First-principles data

According to PBEsol, a sheet of GaS has an ionization energy of 6.3 eV.
At the PBEsol level, TiSiC₂ (P6₃mc) shows a computed band gap of 1.1 eV.
According to LDA, TaAl₃ (I4/mmm) (constrained to the VAl₃ lattice) has a density of states within about 0.2 eV of the Fermi level of 0.138 states/eV per atom.
At the PBE level, Mn6FePd (Pm-3) (remark: not the ground state) shows a formation energy of 0.2 eV/atom.
According to PBEsol, ScGaN2 (P3m1) has a static dielectric constant of 13.
At the PBEsol level, CsCNS (Pnma) (remark: without LO-TO splitting) shows a highest zone-center phonon frequency of 2068 cm-1.
According to AM05, Sn (P6₃/mmc) has a density of states within about 0.2 eV of the Fermi level of 0.041 states/eV per atom.
At the PBE level, MoReS₄ (P3̄m1) (pressure: 2 GPa) shows a density of states within about 0.4 eV of the Fermi level of 0.436 states/eV per atom.
According to WC, TiWCN (R3m) (pressure: 12 GPa) has a volume of 10 Å³/atom.
According to PBE+U, LaSbV2O8 (I-4m2) has a formation energy of -2.6 eV/atom.
At the PBEsol level, FeCoAs₂ (Pmn2₁) (+2.4% equibiaxial strain in (001)) (remark: doubtful) shows a density of states within about 0.2 eV of the Fermi level of 0.404 states/eV per atom and an energy relative to the unstrained cell of 14.89 meV/atom.
According to PBE, LuAlTa2Se8 (Cm) has a mean electron effective mass of 0.63 m_e.